Y2IrNiB2N2 [P-4m2] by DFT-r2SCAN -> a 3.569 Å, c 7.571 Å
VNi14Si [P4/mmm], neutral Ni vacancy (site 2 of 5), 32-atom cell by DFT-r2SCAN (remark: doubtful) -> average DOS within approximately ±0.4 eV of the Fermi level 0.944 states/eV per atom, spin polarization around the Fermi energy -58.06 %, total spin magnetic moment of the cell 11.99 Bohr magnetons, highest spin magnetic moment among all atomic sites 0.883 Bohr magnetons
platinum, (10-10)-oriented slab, ca. 10 Å thick by mBEEF -> E_vac − EF 5.72 eV
ordered Cd0.5Hg0.5Te [Pnma], (001) surface, 18.0-Å-thick slab by DFT-HSE06 -> electron affinity χ 3.78 eV
Y8AuGe5 [I-4], neutral Y vacancy (V(Y)) (next to 1 Au and 2 Ge), 28-atom cell, μi = μi(pure element) by DFT-r2SCAN -> defect formation enthalpy ΔHf 2.67 eV
Sr2AuGe3 [Fmmm] by DFT-r2SCAN -> a 8.648 Å, b 9.285 Å, c 14.96 Å
YCu4Zn2 [I4/mmm], (100) surface, 9.5-Å-thick slab by vdW-DF-cx (remark: doubtful: it includes the strain energy of another functional's geometry) -> γ_surf 2.03 J m-2
SrMgCu2 [P63/mmc], neutral interstitial C (C(i)), 32-atom cell, μi = μi(pure element) by DFT-HSE06 (remark: doubtful: it includes the strain energy of another functional's geometry) -> defect formation enthalpy ΔHf 2.24 eV
Zr2PdAl3 [P63/mmc] by DFT-r2SCAN -> average volume per atom 17.3 Å^3/atom
T-yttrium niobate, (101) surface, 14.0-Å-thick slab by DFT-HSE06 -> γ_surf 1.09 J m-2
Rh2NiAl3 [P4/mmm], neutral Al vacancy (V(Al)) (14-fold site), 24-atom host supercell by DFT (LDA) -> average DOS within approximately ±0.4 eV of the Fermi level 0.330 states/eV per atom
RhHg2 [P4/mmm], substitutional Zn on the Hg site (Zn(Hg)), substituted fraction x = 1/16 by WC (remark: doubtful: it includes the strain energy of another functional's geometry) -> energy of substitution -0.08 eV
Hf2SnSe6, neutral Se vacancy in a sheet, 36-atom cell by HSEsol -> electron affinity χ 5.27 eV
A15 Nb3Si [Pm-3n], substitutional Co on the Nb site (Co(Nb)), substituted fraction x = 1/24 by DFT (LDA) (remark: doubtful: it includes the strain energy of another functional's geometry) -> energy of substitution -0.13 eV
Ir2Si [Pnma] by r²SCAN+SOC (remark: doubtful: it includes the strain energy of another functional's geometry) -> ΔEf -0.46 eV atom⁻¹
Nb3GaC [Cmcm], neutral Nb vacancy (V(Nb)) (15-fold site), 30-atom host supercell by DFT-r2SCAN -> average DOS within approximately ±0.4 eV of the Fermi level 0.474 states/eV per atom
Fe7Co2 [P-3m1], (10-10) surface, 13.7-Å-thick slab by PET-OMat-S (machine-learned potential) -> γ_surf 2.68 J m-2
ordered Zr0.5Ti0.5Pd7 [P4/mmm], neutral Pd vacancy (V(Pd)) (site 1 of 5), 32-atom host supercell by DFT-r2SCAN -> average nearest-neighbor outward relaxation at the defect site -0.015 Å, maximum host-atom displacement 0.016 Å
Ru3Ir [P63/mmc], (0001) surface, 8.6-Å-thick slab by DFT-HSE06 (remark: doubtful: it includes the strain energy of another functional's geometry) -> γ_surf 2.92 J m-2
Sc2SbTe [R-3m], neutral Te on the Sc site (Te(Sc)), 28-atom host supercell by DFT-PBEsol -> average DOS within approximately ±0.4 eV of the Fermi level 0.476 states/eV per atom
ScSe2 [P-1], isolated sheet, layer number N = 1 by SCAN+rVV10 -> ionisation energy 6.37 eV
HgMnO3 [R-3] by LDA+U -> calculated maximum gap around the Fermi energy 1.420 eV, calculated energy of the lowest unoccupied state relative to the highest occupied state 1.420 eV
hcp barium [P63/mmc], (10-10) surface, 15.0-Å-thick slab by MACE-MPA-0 (machine-learned potential) -> γ_surf 0.26 J m-2
EuSnF7 [P21], (001) surface, 8.1-Å-thick slab by SevenNet-l3i5 (machine-learned potential) -> γ_surf 0.28 J m-2
ordered WS0.5Se1.5 [Pmm2], neutral W vacancy (V(W)) (site 3 of 4), 24-atom host supercell by DFT (LDA) -> total spin magnetic moment of the cell 0.003 Bohr magnetons, highest spin magnetic moment among all atomic sites 0.000 Bohr magnetons
orthorhombic CaVO3, substitutional Au on the vanadium site (Au(V)), substituted fraction x = 1/8 by r²SCAN+SOC -> average DOS within approximately ±0.4 eV of the Fermi level 0.307 states/eV per atom
Cd4Ge4As3P5 [Cm] by DFT-PBEsol -> volumetric mass density 4.889 g/cm³, mean distance to the closest neighbouring atom 2.392 Å, a 14.04 Å, b 8.160 Å, c 8.108 Å, conventional-cell β 125.0 °
Mg4RhNi [P4/mmm], neutral Mg on the Rh site (Mg(Rh)), 24-atom cell, μi = μi(pure element) by DFT-PBEsol -> defect formation enthalpy ΔHf 1.29 eV
Pd3AuZn4 [P4/mmm], (110) surface, 10.2-Å-thick slab by DFT-PBEsol -> γ_surf 1.42 J m-2
Ba2CuN2 [I4/mmm], neutral O interstitial, 25-atom cell by DFT-r2SCAN -> maximum host-atom displacement 0.649 Å
Pd4Cu3Sn2 [C2/m] by SevenNet-l3i5 (machine-learned potential) (remark: without LO-TO splitting) -> highest Γ-point phonon frequency 183 cm^-1
AgSnBi [R-3m], (11-20) surface, 9.0-Å-thick slab by r²SCAN+SOC -> average DOS within approximately ±0.2 eV of the Fermi level 0.444 states/eV per atom